formula; symmetry; system; method; remark; result
antifluorite magnesium germanide(111) slab; Fm-3m; 3.7 Å thick film; PET-OMat-S (machine-learned potential); -; surface energy 0.57 J/m2
CrFe2Pd8(001) slab; C2/m; 11.6 Å thick film; r²SCAN; not the ground state; "mean distance to the nearest neighbour 2.595 Å; distance between the film's outermost nuclei 11.02 Å; shortest distance between two atoms 2.458 Å"
Pt2NiAl3; P-4m2; Pd substituting for Pt, 1 in 8; r²SCAN+rVV10; -; density of states within about 0.4 eV of the Fermi level 0.475 states/eV per atom
SrPtCuAl5(010) slab; Imm2; 10.9 Å thick film; BEEF-vdW; -; calculated band gap 0.00 eV
Ti2ZnN; P6_3/mmc; Au incorporated on the Ti sublattice, site fraction 1/16; HSE; -; density of states within about 0.4 eV of the Fermi level 0.355 states/eV per atom
ordered Hf0.25Zr0.75O2; I-42m; -; WC; -; volume 11.1 Å³/atom
ordered Mg0.2Zn0.8O; Immm; -; BLYP; -; electron effective mass 0.23 m_e
Zn2SnSiAs4; I-42m; -; HSE; -; "calculated smallest direct gap 0.738 eV; hole mass (harmonic mean over directions) 0.141 m_e"